## a-InGaZnO4 (low density, 5.24 g/cc), In atom (bonded to 5 O; 2.57 Å from the defect) at interstitial H (charge +1; as a hydroxyl; nearest metals Ga at 2.4 Å, In at 2.6 Å, Zn at 3.2 Å, Zn at 3.4 Å and Ga at 3.8 Å)
LAK on r2SCAN geometries results
remark: such values missed their lab check, which had only other elements; a learned potential made the glass; the structure isn't a minimum in HSE06
quadrupole coupling constant C_Q of ¹¹⁵In: 94 MHz